Relaxed structures from a DFT study of the reaction O-H* + YCp3 → O-Y(C5H5)2* + CpH (first ligand exchange) on hydroxylated α-Al2O3(0001), with 15.3 bridging OH per nm²

They can include metastable forms, forms that only their symmetry keeps from distorting, and reference structures, such as a clean host or a free molecule. Many lattices were held, and may come from another functional. Learned potentials proposed many of the starting structures, and made any amorphous part.

A slab (49 Al, 10 C, 30 H, 84 O and 1 Y atoms), relaxed in r2SCAN+rVV10 with the first 35 atoms held:
174
Lattice="12.5758 0 0 -6.2879 10.891 0 0 0 25" pbc="T T F"
Al 0.001 0 6
Al 8.085 1.556 6
Al 3.594 3.112 6
Al -0.897 4.668 6
Al 7.187 6.224 6
Al 2.696 7.78 6
Al -1.796 9.335 6
O 11.002 0.59 6.137
O 1.299 1.069 6.137
O 3.871 1.453 6.137
O 6.511 2.146 6.137
O 9.383 2.625 6.137
O -0.621 3.009 6.137
O 2.019 3.702 6.137
O 4.892 4.181 6.137
O 7.464 4.565 6.137
O -2.472 5.258 6.137
O 0.401 5.737 6.137
O 2.972 6.121 6.137
O 5.612 6.814 6.137
O -4.091 7.293 6.137
O -1.519 7.677 6.137
O 1.121 8.369 6.137
O 3.994 8.848 6.137
O 6.565 9.233 6.137
O -3.37 9.925 6.137
O -0.498 10.404 6.137
O 2.074 10.789 6.137
Al 5.391 1.038 7.002
Al 0.899 2.594 7.002
Al 8.984 4.149 7.002
Al 4.492 5.705 7.002
Al 0.001 7.261 7.002
Al -4.491 8.817 7.002
Al 3.594 10.373 7.002
Al 2.695 0.517 7.278
Al 10.779 2.074 7.279
Al 6.291 3.63 7.277
Al 1.796 5.191 7.278
Al -2.694 6.743 7.278
Al 5.389 8.297 7.278
Al 0.9 9.854 7.279
O 4.272 0.07 8.281
O 6.785 0.56 8.276
O 9.599 0.932 8.277
O -0.215 1.623 8.282
O 2.294 2.117 8.283
O 5.104 2.488 8.277
O 7.871 3.176 8.279
O 10.386 3.666 8.278
O 0.614 4.041 8.281
O 3.376 4.733 8.276
O 5.891 5.223 8.274
O 8.704 5.596 8.276
O -1.114 6.291 8.277
O 1.399 6.784 8.278
O 4.211 7.156 8.273
O 6.973 7.843 8.277
O -3.094 8.339 8.274
O -0.286 8.714 8.273
O 2.48 9.404 8.276
O 4.991 9.893 8.274
O -4.776 10.268 8.278
Al 3.595 3.116 9.137
Al -0.901 4.67 9.148
Al 6.284 10.886 9.146
Al 8.087 1.552 9.153
Al 7.193 6.217 9.15
Al 2.701 7.786 9.163
Al -1.797 9.334 9.151
Al 5.388 1.038 9.607
Al 0.895 2.592 9.602
Al 8.984 4.143 9.611
Al 4.501 5.709 9.594
Al -0.002 7.272 9.606
Al -4.495 8.807 9.605
Al 3.585 10.367 9.612
O 0.212 5.621 10.45
O 2.99 6.352 10.439
O 8.356 0.125 10.458
O 11.184 0.472 10.467
O 1.1 0.961 10.47
O 3.851 1.683 10.462
O 6.692 2.037 10.461
O 9.203 2.516 10.467
O -0.604 3.218 10.49
O 2.19 3.607 10.483
O 4.702 4.073 10.456
O 7.464 4.784 10.457
O -2.277 5.129 10.46
O 5.805 6.694 10.454
O 8.307 7.179 10.46
O -1.524 7.906 10.454
O 1.305 8.266 10.451
O 3.8 8.741 10.466
O 6.556 9.445 10.453
O -3.191 9.811 10.458
O -0.694 10.303 10.462
Al 1.804 5.273 11.339
Al 2.68 0.507 11.36
Al 10.781 2.061 11.399
Al 6.296 3.624 11.397
Al -2.677 6.734 11.383
Al 5.377 8.27 11.379
Al 0.898 9.856 11.386
Al 8.062 1.575 11.722
Al 3.59 3.13 11.686
Al -0.896 4.669 11.718
Al 7.179 6.232 11.718
Al -1.821 9.366 11.725
Al 6.242 10.857 11.711
Al 2.635 7.782 11.767
O -4.769 10.449 12.543
O 4.034 0.016 12.609
O 6.922 0.453 12.588
H 4.795 0.624 12.649
O 9.602 1.099 12.564
O 2.377 2.065 12.608
O 5.096 2.659 12.569
O 7.658 3.094 12.618
H 1.058 3.375 12.61
O -1.998 3.539 12.619
O 3.199 4.665 12.604
O 6.032 5.109 12.576
H 3.969 5.271 12.578
O 8.724 5.759 12.559
O -1.289 6.206 12.574
O 1.58 6.631 12.612
H -0.523 6.811 12.599
O 4.219 7.309 12.56
O 6.767 7.75 12.613
O -2.941 8.223 12.602
H 7.528 8.355 12.629
O -0.279 8.895 12.552
O 2.259 9.328 12.629
O 5.127 9.737 12.6
O -0.459 1.452 12.671
H 8.395 3.727 12.66
O 0.678 4.267 12.68
H 3.016 9.938 12.651
H 0.394 1.882 12.793
H 2.744 1.738 13.437
H 5.501 9.472 13.445
H 7.255 0.193 13.451
H 9.762 1.326 13.481
H 5.241 2.904 13.488
H -1.629 3.273 13.466
H 6.294 4.87 13.471
H 8.874 5.986 13.479
H 4.385 7.586 13.463
H -2.584 7.95 13.452
H -0.051 9.066 13.466
H -4.544 10.527 13.47
Y 1.781 5.474 14.415
H 4.631 5.703 14.477
H 3.523 3.217 14.654
H -0.738 7.552 14.744
H -1.416 4.993 15.012
C 4.253 5.228 15.375
C -0.262 6.847 15.409
C 3.711 3.898 15.476
C -0.616 5.486 15.547
C 0.825 7.109 16.274
H 1.324 8.062 16.406
C 0.247 4.91 16.512
C 4.529 5.66 16.693
C 3.664 3.562 16.842
H 0.235 3.883 16.856
C 1.135 5.912 16.959
H 4.951 6.621 16.961
H 3.29 2.63 17.248
C 4.174 4.639 17.584
H 1.943 5.771 17.662
H 4.242 4.689 18.664

A slab (49 Al, 10 C, 30 H, 84 O and 1 Y atoms), relaxed in r2SCAN+rVV10 with the first 35 atoms held:
174
Lattice="12.5758 0 0 -6.2879 10.891 0 0 0 25" pbc="T T F"
Al 0.001 0 6
Al 8.085 1.556 6
Al 3.594 3.112 6
Al -0.897 4.668 6
Al 7.187 6.224 6
Al 2.696 7.78 6
Al -1.796 9.335 6
O 11.002 0.59 6.137
O 1.299 1.069 6.137
O 3.871 1.453 6.137
O 6.511 2.146 6.137
O 9.383 2.625 6.137
O -0.621 3.009 6.137
O 2.019 3.702 6.137
O 4.892 4.181 6.137
O 7.464 4.565 6.137
O -2.472 5.258 6.137
O 0.401 5.737 6.137
O 2.972 6.121 6.137
O 5.612 6.814 6.137
O -4.091 7.293 6.137
O -1.519 7.677 6.137
O 1.121 8.369 6.137
O 3.994 8.848 6.137
O 6.565 9.233 6.137
O -3.37 9.925 6.137
O -0.498 10.404 6.137
O 2.074 10.788 6.137
Al 5.39 1.038 7.002
Al 0.899 2.594 7.002
Al 8.984 4.149 7.002
Al 4.492 5.705 7.002
Al 0.001 7.261 7.002
Al -4.49 8.817 7.002
Al 3.594 10.373 7.002
Al 2.696 0.519 7.278
Al 10.78 2.076 7.279
Al 6.29 3.631 7.278
Al 1.796 5.187 7.278
Al -2.695 6.741 7.278
Al 5.392 8.298 7.281
Al 0.9 9.856 7.278
O 4.281 0.065 8.279
O 6.79 0.556 8.276
O 9.601 0.931 8.275
O -0.213 1.622 8.278
O 2.297 2.117 8.271
O 5.109 2.486 8.273
O 7.869 3.178 8.277
O 10.38 3.669 8.271
O 0.614 4.048 8.28
O 3.372 4.738 8.28
O 5.886 5.227 8.273
O 8.698 5.599 8.275
O -1.114 6.293 8.278
O 1.399 6.787 8.282
O 4.202 7.153 8.283
O 6.971 7.848 8.275
O -3.091 8.338 8.276
O -0.28 8.712 8.283
O 2.479 9.401 8.284
O 4.993 9.895 8.279
O -4.77 10.268 8.276
Al 8.088 1.556 9.149
Al 3.599 3.108 9.138
Al -1.798 9.335 9.147
Al 0.008 0 9.152
Al -0.91 4.665 9.157
Al 7.184 6.222 9.152
Al 2.695 7.782 9.155
Al 5.393 1.035 9.61
Al 0.894 2.591 9.604
Al 8.975 4.149 9.611
Al 4.491 5.705 9.608
Al -0.006 7.272 9.599
Al -4.49 8.817 9.605
Al 3.604 10.378 9.607
O 3.862 1.667 10.446
O 4.692 4.071 10.448
O 5.797 6.71 10.448
O 8.372 0.123 10.456
O 11.195 0.484 10.464
O 1.121 0.969 10.464
O 6.701 2.027 10.457
O 9.202 2.519 10.457
O -0.614 3.239 10.455
O 2.208 3.584 10.459
O 7.449 4.786 10.457
O -2.284 5.133 10.457
O 0.212 5.657 10.458
O 2.959 6.339 10.492
O 8.29 7.182 10.451
O -1.521 7.901 10.465
O 1.309 8.248 10.493
O 3.82 8.738 10.46
O 6.576 9.466 10.457
O -3.18 9.815 10.458
O -0.671 10.289 10.473
Al 1.76 5.159 11.33
Al 2.703 0.516 11.394
Al 10.786 2.087 11.385
Al 6.284 3.62 11.404
Al -2.727 6.718 11.363
Al 5.423 8.308 11.383
Al 0.928 9.861 11.372
Al -0.011 0.036 11.722
Al 8.069 1.584 11.716
Al 3.585 3.117 11.693
Al -0.869 4.686 11.749
Al 7.141 6.226 11.727
Al 2.743 7.805 11.731
Al -1.817 9.345 11.707
O 5.109 2.652 12.524
O 6.948 0.426 12.601
H 4.824 0.614 12.644
O 9.61 1.11 12.566
O -0.409 1.561 12.619
O 2.469 2.018 12.625
H 0.339 2.185 12.643
O 7.66 3.093 12.611
O -2.012 3.558 12.616
O 0.662 4.34 12.614
O 3.186 4.688 12.62
O 5.982 5.112 12.551
H 3.982 5.266 12.615
O 8.681 5.751 12.551
O -1.393 6.216 12.584
H -0.778 6.953 12.648
O 4.27 7.324 12.553
O 6.78 7.767 12.614
O -2.968 8.23 12.574
H 7.552 8.36 12.635
O -0.264 8.833 12.614
O 2.293 9.33 12.607
O 5.153 9.789 12.594
O -4.759 10.455 12.569
O -2.199 10.865 12.619
H 8.388 3.736 12.659
H 3.035 9.96 12.65
O 1.657 6.745 12.787
H 0.884 7.329 12.882
H 7.35 0.183 13.44
H -1.583 3.255 13.423
H 5.52 9.512 13.438
H 9.76 1.398 13.468
H 2.898 1.778 13.457
H 5.208 2.868 13.467
H 6.066 4.894 13.488
H 8.855 5.96 13.47
H 4.453 7.489 13.478
H -2.695 7.979 13.46
H -0.179 9.276 13.465
H -4.597 10.728 13.474
Y 1.653 5.008 14.376
H -1.635 4.977 14.714
H -0.557 7.411 14.857
H 6.532 3.074 15.095
H 4.313 1.598 15.415
C 5.552 3.447 15.373
C -0.829 5.263 15.373
C -0.25 6.55 15.435
C 4.384 2.675 15.53
C 5.23 4.788 15.661
H 5.924 5.622 15.682
C 3.338 3.528 15.939
C 3.872 4.852 16.025
C -0.158 4.442 16.306
H 2.396 3.186 16.36
C 0.768 6.529 16.419
H -0.38 3.402 16.515
H 3.4 5.706 16.501
H 1.38 7.37 16.721
C 0.818 5.229 16.959
H 1.495 4.89 17.732

A slab (49 Al, 10 C, 30 H, 84 O and 1 Y atoms), relaxed in r2SCAN+rVV10 with the first 35 atoms held:
174
Lattice="12.5758 0 0 -6.2879 10.891 0 0 0 25" pbc="T T F"
Al 0.001 0 6
Al 8.085 1.556 6
Al 3.594 3.112 6
Al -0.897 4.668 6
Al 7.187 6.224 6
Al 2.696 7.78 6
Al -1.796 9.335 6
O 11.002 0.59 6.137
O 1.299 1.069 6.137
O 3.871 1.453 6.137
O 6.511 2.146 6.137
O 9.383 2.625 6.137
O -0.621 3.009 6.137
O 2.019 3.702 6.137
O 4.892 4.181 6.137
O 7.464 4.565 6.137
O -2.472 5.258 6.137
O 0.401 5.737 6.137
O 2.972 6.121 6.137
O 5.612 6.814 6.137
O -4.091 7.293 6.137
O -1.519 7.677 6.137
O 1.121 8.369 6.137
O 3.994 8.848 6.137
O 6.565 9.233 6.137
O -3.37 9.925 6.137
O -0.498 10.404 6.137
O 2.074 10.789 6.137
Al 5.391 1.038 7.002
Al 0.899 2.594 7.002
Al 8.984 4.149 7.002
Al 4.492 5.705 7.002
Al 0.001 7.261 7.002
Al -4.49 8.817 7.002
Al 3.594 10.373 7.002
Al 2.695 0.519 7.278
Al 10.781 2.076 7.279
Al 6.29 3.631 7.278
Al 1.796 5.186 7.279
Al -2.695 6.741 7.278
Al 5.392 8.299 7.279
Al 0.9 9.856 7.277
O 4.281 0.066 8.279
O 6.789 0.556 8.278
O 9.6 0.931 8.276
O -0.214 1.624 8.277
O 2.297 2.118 8.274
O 5.11 2.488 8.276
O 7.869 3.177 8.278
O 10.379 3.669 8.274
O 0.615 4.048 8.282
O 3.378 4.735 8.282
O 5.886 5.226 8.278
O 8.698 5.598 8.275
O -1.115 6.292 8.277
O 1.399 6.785 8.278
O 4.206 7.153 8.279
O 6.969 7.846 8.277
O -3.093 8.337 8.275
O -0.282 8.711 8.28
O 2.48 9.401 8.28
O 4.994 9.896 8.277
O -4.771 10.267 8.273
Al 8.089 1.555 9.149
Al 3.597 3.106 9.143
Al 7.186 6.221 9.149
Al 2.696 7.779 9.145
Al -1.8 9.334 9.147
Al 0.008 0.004 9.151
Al -0.907 4.667 9.162
Al 5.393 1.033 9.609
Al 0.895 2.596 9.609
Al 8.979 4.148 9.609
Al 4.489 5.704 9.607
Al -0.008 7.27 9.597
Al -4.492 8.818 9.604
Al 3.604 10.378 9.605
O 3.871 1.675 10.447
O 8.288 7.18 10.45
O 8.369 0.12 10.457
O 11.193 0.483 10.462
O 1.12 0.964 10.454
O 6.701 2.027 10.461
O 9.197 2.518 10.462
O -0.618 3.239 10.459
O 2.209 3.599 10.467
O 4.701 4.075 10.472
O 7.453 4.785 10.456
O -2.287 5.136 10.46
O 0.201 5.655 10.458
O 2.969 6.337 10.476
O 5.793 6.704 10.462
O -1.524 7.895 10.467
O 1.311 8.253 10.473
O 3.824 8.74 10.456
O 6.575 9.465 10.457
O -3.18 9.815 10.453
O -0.671 10.285 10.471
Al 2.705 0.515 11.393
Al 10.783 2.085 11.387
Al 6.297 3.624 11.387
Al 1.746 5.178 11.357
Al -2.727 6.715 11.368
Al 5.422 8.313 11.387
Al 0.923 9.852 11.37
Al -0.009 0.04 11.72
Al 8.068 1.572 11.719
Al 3.583 3.122 11.703
Al 7.145 6.239 11.721
Al 2.745 7.801 11.705
Al -1.817 9.338 11.706
Al -0.88 4.684 11.758
O 5.122 2.652 12.539
O 8.674 5.748 12.549
O 6.942 0.418 12.601
H 4.825 0.59 12.646
O 9.608 1.1 12.565
O -0.413 1.569 12.606
O 2.461 2.007 12.567
H 0.322 2.209 12.608
O 7.656 3.088 12.622
O -2.039 3.559 12.611
O 0.632 4.344 12.643
O 3.191 4.688 12.642
O 6.015 5.107 12.597
H 3.971 5.284 12.622
O -1.412 6.201 12.62
O 4.26 7.327 12.567
O 6.779 7.774 12.613
O -2.977 8.228 12.563
H 7.547 8.373 12.632
O -0.265 8.811 12.603
O 2.289 9.315 12.604
O 5.156 9.792 12.601
O -4.763 10.46 12.576
O -2.203 10.852 12.612
H 8.409 3.706 12.656
O 1.644 6.699 12.67
H -0.815 6.951 12.711
H 3.029 9.948 12.65
H 0.856 7.26 12.767
H 7.33 0.164 13.444
H -1.644 3.284 13.444
H 6.37 4.83 13.446
H 5.549 9.525 13.437
H 9.777 1.357 13.473
H 2.718 1.774 13.469
H 5.341 2.721 13.468
H 8.891 5.946 13.46
H 4.39 7.601 13.476
H -2.747 8.017 13.471
H -0.174 9.195 13.482
H -4.604 10.728 13.484
Y 1.62 5.026 14.425
H 1.07 2.275 14.574
H 3.663 3.238 14.576
H -0.804 7.204 14.895
H 1.672 8.276 15.014
C 1.688 2.521 15.432
C 3.029 3.049 15.436
C 0.021 6.852 15.499
C 1.314 7.423 15.579
C -0.022 5.741 16.376
C 2.066 6.66 16.502
H -0.876 5.098 16.554
C 1.362 2.216 16.767
C 3.481 3.041 16.775
H 3.093 6.84 16.794
C 1.242 5.622 16.993
H 0.412 1.818 17.102
H 4.455 3.376 17.11
C 2.463 2.521 17.583
H 1.54 4.845 17.683
H 2.505 2.407 18.659

A slab (49 Al, 10 C, 30 H, 84 O and 1 Y atoms), relaxed in r2SCAN+rVV10 with the first 35 atoms held:
174
Lattice="12.5758 0 0 -6.2879 10.891 0 0 0 25" pbc="T T F"
Al 0.001 0 6
Al 8.085 1.556 6
Al 3.594 3.112 6
Al -0.897 4.668 6
Al 7.187 6.224 6
Al 2.696 7.78 6
Al -1.796 9.335 6
O 11.002 0.59 6.137
O 1.299 1.069 6.137
O 3.871 1.453 6.137
O 6.511 2.146 6.137
O 9.383 2.625 6.137
O -0.621 3.009 6.137
O 2.019 3.702 6.137
O 4.892 4.181 6.137
O 7.464 4.565 6.137
O -2.472 5.258 6.137
O 0.401 5.737 6.137
O 2.972 6.121 6.137
O 5.612 6.814 6.137
O -4.091 7.293 6.137
O -1.519 7.677 6.137
O 1.121 8.369 6.137
O 3.994 8.848 6.137
O 6.565 9.233 6.137
O -3.37 9.925 6.137
O -0.498 10.404 6.137
O 2.074 10.789 6.137
Al 5.391 1.038 7.002
Al 0.899 2.594 7.002
Al 8.984 4.149 7.002
Al 4.492 5.705 7.002
Al 0.001 7.261 7.002
Al -4.49 8.817 7.002
Al 3.594 10.373 7.002
Al 2.695 0.521 7.277
Al 10.78 2.077 7.279
Al 6.29 3.632 7.279
Al 1.796 5.189 7.28
Al -2.694 6.739 7.277
Al 5.389 8.298 7.278
Al 0.902 9.854 7.278
O 4.277 0.068 8.29
O 6.787 0.556 8.277
O 9.601 0.931 8.273
O -0.21 1.624 8.275
O 2.301 2.118 8.278
O 5.102 2.481 8.285
O 7.867 3.177 8.274
O 10.38 3.672 8.272
O 0.619 4.049 8.283
O 3.375 4.736 8.28
O 5.887 5.224 8.273
O 8.699 5.6 8.273
O -1.115 6.294 8.278
O 1.398 6.786 8.276
O 4.207 7.154 8.275
O 6.973 7.848 8.275
O -3.091 8.337 8.274
O -0.282 8.713 8.28
O 2.482 9.401 8.28
O 4.995 9.893 8.274
O -4.77 10.27 8.277
Al 0.002 0.003 9.143
Al 8.09 1.556 9.146
Al 3.59 3.121 9.147
Al 7.185 6.218 9.147
Al -1.794 9.326 9.146
Al -0.906 4.67 9.165
Al 2.697 7.776 9.155
Al 5.395 1.036 9.608
Al 0.896 2.611 9.609
Al 8.985 4.153 9.608
Al 4.491 5.71 9.611
Al -0.001 7.266 9.603
Al -4.497 8.805 9.596
Al 3.6 10.372 9.606
O -0.626 3.236 10.444
O 7.459 4.788 10.449
O 5.807 6.713 10.443
O 8.298 7.181 10.449
O 8.368 0.122 10.453
O 11.196 0.482 10.45
O 1.134 0.982 10.462
O 3.853 1.669 10.492
O 6.702 2.027 10.455
O 9.195 2.518 10.452
O 2.214 3.579 10.488
O 4.711 4.064 10.453
O -2.283 5.14 10.462
O 0.203 5.652 10.461
O 2.968 6.34 10.462
O -1.519 7.898 10.473
O 1.309 8.26 10.467
O 3.823 8.741 10.458
O 6.584 9.474 10.461
O -3.181 9.798 10.451
O -0.68 10.292 10.478
Al 2.7 0.474 11.321
Al 10.773 2.088 11.374
Al 6.313 3.634 11.385
Al 1.752 5.201 11.395
Al -2.717 6.714 11.378
Al 5.42 8.313 11.392
Al 0.928 9.849 11.37
Al -0.015 0.041 11.712
Al 8.067 1.573 11.713
Al 3.611 3.132 11.709
Al 7.153 6.245 11.716
Al 2.735 7.795 11.727
Al -1.812 9.338 11.714
Al -0.869 4.682 11.761
O 5.155 2.642 12.527
O 8.681 5.758 12.547
O 4.275 7.331 12.535
O 4.074 0.01 12.596
O 6.939 0.422 12.601
H 4.854 0.597 12.573
O 9.603 1.102 12.561
O -0.427 1.566 12.572
H 0.266 2.248 12.604
O 7.662 3.088 12.613
O -2.038 3.559 12.599
O 0.652 4.281 12.598
O 3.205 4.69 12.581
O 6.011 5.12 12.554
H 3.941 5.335 12.622
O -1.398 6.197 12.638
O 6.787 7.778 12.607
O -2.973 8.239 12.578
H 7.566 8.359 12.641
O -0.274 8.832 12.611
O 2.281 9.32 12.604
O 5.161 9.799 12.593
O -4.741 10.542 12.569
H 8.409 3.71 12.665
O 1.655 6.678 12.661
H -0.797 6.943 12.734
H 3.028 9.944 12.657
H 0.848 7.185 12.803
O 2.554 2.175 12.919
H 7.35 0.16 13.431
H 3.131 1.593 13.435
H 5.43 2.737 13.44
H -1.657 3.308 13.447
H 9.758 1.384 13.464
H 6.187 4.959 13.487
H 8.868 5.925 13.471
H 4.448 7.379 13.479
H -2.72 7.994 13.471
H -0.149 9.215 13.484
H 5.479 9.51 13.453
H -4.619 10.852 13.468
Y 1.816 4.06 14.383
H 4.627 4.126 14.45
H 3.106 6.403 14.542
H -0.577 1.816 14.869
H -1.362 4.382 15.259
C 4.297 4.642 15.341
C 3.51 5.843 15.381
C -0.092 2.553 15.496
C -0.498 3.893 15.694
H 1.625 1.403 16.344
C 1.084 2.339 16.256
C 0.427 4.5 16.578
C 4.721 4.366 16.656
C 3.471 6.266 16.726
C 1.398 3.539 16.931
H 0.398 5.522 16.934
H 5.329 3.522 16.959
H 2.944 7.139 17.092
C 4.221 5.37 17.501
H 2.258 3.719 17.562
H 4.364 5.424 18.573

A slab (49 Al, 10 C, 30 H, 84 O and 1 Y atoms), relaxed in r2SCAN+rVV10 with the first 35 atoms held:
174
Lattice="12.5758 0 0 -6.2879 10.891 0 0 0 25" pbc="T T F"
Al 0.001 0 6
Al 8.085 1.556 6
Al 3.594 3.112 6
Al -0.897 4.668 6
Al 7.187 6.224 6
Al 2.696 7.78 6
Al -1.796 9.335 6
O 11.002 0.59 6.137
O 1.299 1.069 6.137
O 3.871 1.453 6.137
O 6.511 2.146 6.137
O 9.383 2.625 6.137
O -0.621 3.009 6.137
O 2.019 3.702 6.137
O 4.892 4.181 6.137
O 7.464 4.565 6.137
O -2.472 5.258 6.137
O 0.401 5.737 6.137
O 2.972 6.121 6.137
O 5.612 6.814 6.137
O -4.091 7.293 6.137
O -1.519 7.677 6.137
O 1.121 8.369 6.137
O 3.994 8.848 6.137
O 6.565 9.233 6.137
O -3.37 9.925 6.137
O -0.498 10.404 6.137
O 2.074 10.788 6.137
Al 5.39 1.038 7.002
Al 0.899 2.594 7.002
Al 8.984 4.149 7.002
Al 4.492 5.705 7.002
Al 0.001 7.261 7.002
Al -4.49 8.817 7.002
Al 3.594 10.373 7.002
Al 2.695 0.517 7.279
Al 10.779 2.073 7.279
Al 6.291 3.63 7.278
Al 1.797 5.191 7.278
Al -2.695 6.743 7.276
Al 5.389 8.298 7.279
Al 0.9 9.854 7.279
O 4.273 0.072 8.283
O 6.785 0.56 8.278
O 9.599 0.932 8.277
O -0.214 1.623 8.28
O 2.295 2.117 8.286
O 5.105 2.489 8.283
O 7.872 3.175 8.28
O 10.385 3.667 8.276
O 0.618 4.041 8.28
O 3.378 4.73 8.279
O 5.89 5.22 8.276
O 8.702 5.596 8.275
O -1.116 6.293 8.271
O 1.399 6.786 8.275
O 4.21 7.153 8.275
O 6.973 7.842 8.277
O -3.095 8.34 8.274
O -0.287 8.716 8.274
O 2.478 9.404 8.275
O 4.991 9.893 8.273
O -4.776 10.268 8.278
Al 3.595 3.114 9.145
Al -0.9 4.672 9.14
Al 7.193 6.217 9.149
Al 6.283 10.888 9.147
Al 8.089 1.551 9.155
Al 2.699 7.786 9.164
Al -1.799 9.335 9.151
Al 5.389 1.038 9.61
Al 0.896 2.592 9.604
Al 8.986 4.141 9.61
Al 4.499 5.708 9.598
Al -0.005 7.276 9.6
Al -4.496 8.809 9.605
Al 3.587 10.366 9.612
O 0.204 5.629 10.432
O 2.979 6.338 10.439
O 8.358 0.124 10.46
O 11.184 0.47 10.464
O 1.104 0.961 10.469
O 3.855 1.684 10.47
O 6.695 2.034 10.465
O 9.205 2.516 10.47
O -0.608 3.22 10.479
O 2.202 3.609 10.491
O 4.702 4.078 10.476
O 7.467 4.782 10.458
O -2.28 5.137 10.454
O 5.81 6.687 10.451
O 8.306 7.18 10.459
O -1.524 7.908 10.452
O 1.302 8.262 10.455
O 3.797 8.736 10.455
O 6.555 9.442 10.452
O -3.19 9.812 10.459
O -0.691 10.303 10.467
Al 1.787 5.269 11.333
Al 2.679 0.506 11.367
Al 10.788 2.063 11.412
Al 6.303 3.623 11.386
Al -2.681 6.739 11.378
Al 5.373 8.267 11.375
Al 0.902 9.852 11.388
Al 8.07 1.571 11.727
Al 3.593 3.129 11.704
Al -0.904 4.674 11.7
Al 7.178 6.234 11.716
Al -1.821 9.365 11.724
Al 6.239 10.847 11.71
Al 2.632 7.768 11.771
O 4.226 7.291 12.504
O -4.771 10.444 12.544
O 4.037 0.011 12.613
O 6.935 0.446 12.601
H 4.798 0.619 12.646
O 9.608 1.105 12.574
O 2.379 2.061 12.615
O 5.111 2.642 12.566
O 7.664 3.096 12.622
H 1.023 3.378 12.569
O -1.993 3.549 12.61
H 8.418 3.712 12.649
O 0.689 4.287 12.601
O 6.05 5.1 12.607
O 8.727 5.761 12.556
O -1.281 6.218 12.573
O 1.576 6.617 12.62
H -0.52 6.831 12.574
O 6.764 7.748 12.613
O -2.94 8.222 12.601
H 7.521 8.357 12.637
O -0.28 8.889 12.559
O 2.265 9.322 12.624
O 5.116 9.731 12.593
H 3.032 9.922 12.641
O -0.451 1.446 12.653
O 3.224 4.627 12.7
H 3.989 5.241 12.676
H 0.405 1.868 12.777
H 7.307 0.165 13.443
H 6.448 4.81 13.433
H 4.376 7.456 13.435
H -2.567 7.945 13.443
H 9.789 1.337 13.486
H 2.729 1.753 13.459
H 5.293 2.876 13.477
H -1.696 3.371 13.512
H 8.894 5.972 13.476
H -0.081 9.078 13.477
H 5.455 9.461 13.45
H -4.566 10.534 13.474
Y 1.776 5.43 14.412
H -0.976 5.207 14.492
H 0.339 2.799 14.634
H 4.999 6.267 14.802
H 3.234 8.337 14.98
C -0.559 4.737 15.378
C 4.107 6.315 15.416
C 0.148 3.486 15.451
C 3.201 7.398 15.522
C 3.67 5.293 16.292
H 4.16 4.34 16.455
C 2.207 7.037 16.464
C -0.842 5.13 16.704
C 0.262 3.147 16.815
H 1.369 7.647 16.776
C 2.504 5.743 16.945
H -1.357 6.041 16.99
H 0.739 2.255 17.202
C -0.351 4.152 17.579
H 1.906 5.177 17.645
H -0.398 4.187 18.661
